Simulation summary

Calculations on wurtzite GaN with Zn on 4.17% of the cation sites and O on 4.17% of the anion sites (relaxed lattice parameters and positions (zero stress), one Ga₄₆Zn₂N₄₆O₂ SQS, no configurational averaging) with r²SCAN (remark: not checked against measurements) yield a longitudinal sound velocity v_33^D of 8.04 km s⁻¹.
With DFT-LDA, we obtain for wurtzite AlN:Zr with 6.25% cation-site substitution and 2.08% of cation sites vacant for charge compensation ((0001) thin film under -2% biaxial strain, one quasirandom Al₄₄Zr₃N₄₈ supercell) (remark: not checked against measurements) a longitudinal sound velocity v_33^D of 10.33 km s⁻¹.
With GGA-PBEsol, we obtain for wurtzite AlN with Mg on 8.33% of the cation sites and Si on 8.33% of the cation sites ((0001) film at +2% biaxial strain, one quasi-random Al40Mg4Si4N48 cell) (remark: not checked against measurements) a longitudinal sound velocity v_33^D of 10.10 km s⁻¹.
Calculations on wurtzite GaN with 8.33% Er on the cation sublattice (relaxed lattice parameters and positions (zero stress), one Ga₄₄Er₄N₄₈ SQS, no configurational averaging) with DFT-LDA (remark: not checked against measurements) yield a longitudinal sound velocity v_33^D of 7.27 km s⁻¹.
With DFT-LDA, we obtain for wurtzite AlN with 33.3% Gd on the cation sublattice ((0001) thin film under 0% biaxial strain, one quasirandom Al₃₂Gd₁₆N₄₈ supercell) (remark: not checked against measurements) a longitudinal sound velocity v_33^D of 6.82 km s⁻¹.
Calculations on Ca/Hf co-substituted wurtzite GaN with cation-site fractions of 25% Ca and 25% Hf (relaxed lattice parameters and positions (zero stress), one Ga₂₄Ca₁₂Hf₁₂N₄₈ SQS, no configurational averaging) with r²SCAN (remark: not checked against measurements) yield a longitudinal sound velocity v_33^D of 5.52 km s⁻¹.
With GGA-PBEsol, we obtain for Ca/Hf co-substituted wurtzite GaN with cation-site fractions of 16.7% Ca and 16.7% Hf ((0001) thin film under 0% biaxial strain, one quasirandom Ga₃₂Ca₈Hf₈N₄₈ supercell) (remark: not checked against measurements) a longitudinal sound velocity v_33^D of 5.99 km s⁻¹.
With r2SCAN+rVV10, we obtain for wurtzite GaN with Sc on 25% of the cation sites ((0001) film at -3% biaxial strain, one quasi-random Ga36Sc12N48 cell) (remark: not checked against measurements) a longitudinal sound velocity v_33^D of 7.90 km s⁻¹.
Calculations on wurtzite AlN with In on 8.33% of the cation sites, with the dopants confined to every second basal plane (stress-free, Al44In4N48 cell) with DFT-LDA yield a longitudinal sound velocity v_33^D of 10.17 km s⁻¹.
With GGA-PBEsol, we obtain for Li/B co-substituted wurtzite ZnO with cation-site fractions of 25% Li and 25% B (relaxed lattice parameters and positions (zero stress), one Zn₂₄Li₁₂B₁₂O₄₈ SQS, no configurational averaging) (remark: not checked against measurements) a longitudinal sound velocity v_33^D of 5.29 km s⁻¹.
Calculations on wurtzite GaN with Zn on 25% of the cation sites and Ti on 25% of the cation sites (stress-free, one quasi-random Ga24Zn12Ti12N48 cell) with r²SCAN (remark: not checked against measurements) yield a longitudinal sound velocity v_33^D of 7.38 km s⁻¹.
Calculations on Li/Sc co-substituted wurtzite ZnO with cation-site fractions of 16.7% Li and 16.7% Sc (relaxed lattice parameters and positions (zero stress), one Zn₃₂Li₈Sc₈O₄₈ SQS, no configurational averaging) with GGA-PBEsol (remark: not checked against measurements) yield a longitudinal sound velocity v_33^D of 5.72 km s⁻¹.